DFT results

Q: What does r²SCAN give for La2Rh4Sn3Ge (No. 115)?
A: The states at Fermi level with spin-orbit coupling is 0.60 per eV per atom.

Task: estimate the r2SCAN+rVV10 result for Cu2VTe3 (P21/m).
Answer: states at Fermi level with spin-orbit coupling 0.38 per eV per atom

Task: estimate the r2SCAN+rVV10 result for K3Ce2ThSe6 (No. 12).
Answer: states at Fermi level with spin-orbit coupling 0.65 per eV per atom

Q: What does r²SCAN give for YHfPt4Si2 (Amm2)?
A: The states at Fermi level with spin-orbit coupling is 0.28 per eV per atom and the cohesive energy with spin-orbit coupling is 6.13 eV/atom.

Q: What does r²SCAN give for Pd8GaTe2 (No. 12)?
A: The states at Fermi level with spin-orbit coupling is 0.37 per eV per atom.

Task: estimate the r²SCAN result for Na5Np3O12 (No. 189).
Answer: states at Fermi level with spin-orbit coupling 0.73 per eV per atom

Task: estimate the r²SCAN result for Hf4C2N (No. 12).
Answer: states at Fermi level with spin-orbit coupling 0.31 per eV per atom and cohesive energy with spin-orbit coupling 7.44 eV/atom

Q: What does r²SCAN give for ScCo2Sn (Fm-3m)?
A: The states at Fermi level with spin-orbit coupling is 0.26 per eV per atom.

Task: estimate the r²SCAN result for HfTi6Sn (No. 38).
Answer: states at Fermi level with spin-orbit coupling 0.76 per eV per atom

Task: estimate the r²SCAN result for ZrMn6Sn4Ge2 (No. 191).
Answer: states at Fermi level with spin-orbit coupling 0.79 per eV per atom

Task: estimate the r²SCAN result for PdRh5Te8 (F-43m).
Answer: states at Fermi level with spin-orbit coupling 0.53 per eV per atom

Task: estimate the r2SCAN+rVV10 result for CuGeTe4 (C2/m).
Answer: states at Fermi level with spin-orbit coupling 0.55 per eV per atom

Q: What does r²SCAN give for CoNi2Pt (Cm)?
A: The states at Fermi level with spin-orbit coupling is 0.99 per eV per atom and the cohesive energy with spin-orbit coupling is 4.77 eV/atom.

Q: What does r²SCAN give for NaAu3Ge (Pa-3)?
A: The states at Fermi level with spin-orbit coupling is 0.12 per eV per atom.

Task: estimate the r²SCAN result for HfTi2NiPd3As4 (Pm).
Answer: states at Fermi level with spin-orbit coupling 0.16 per eV per atom

Q: What does r²SCAN give for MgHf2In3 (Cmmm)?
A: The states at Fermi level with spin-orbit coupling is 0.34 per eV per atom.